Compound	Space group	Method	Result
rhombohedral Fe2IP	No. 166	GGA-PBE	DOS near EF (about ±0.2 eV) 0.928 states/eV per atom; mean Fermi speed 2.010 10⁵ m/s; spin polarization P close to the Fermi level -48.12 %; largest local magnetic moment (spin contribution) 0.993 μ_B
tetragonal FeLu2RuSi2	No. 115	TPSS	DOS near EF (about ±0.2 eV) 0.698 states/eV per atom